First-principles data

Formula & Space group & Method & Remark & Bulk modulus B0 [GPa] \\
\hline
Al3As2Sb & P3m1, #156 & PBEsol+D3 & - & 66 \\
LaSeCl & Pmmn, #59 & SevenNet-l3i5+D3(BJ) (machine-learned potential) & doubtful: it relaxed to a cell whose proportions differ from the given one's by over 8% & 50 \\
HfLi2Br6 & P-31m, #162 & PET-OMAD-S+D3(BJ) (machine-learned potential) & - & 18 \\
Bi3In4Se & I-42m, #121 & DFT-PBEsol & - & 36 \\
Au2K2Se3S & Amm2, #38 & DFT-PBEsol & - & 24 \\
Al5CuTi2 & P4/mmm, #123 & DFT-PBEsol & - & 113 \\
Hf3Ti5In2 & C2 & PET-OMAD-S (machine-learned potential) & - & 101 \\
Cu2CdTi6 & Fmmm, #69 & DFT-PBEsol & - & 124 \\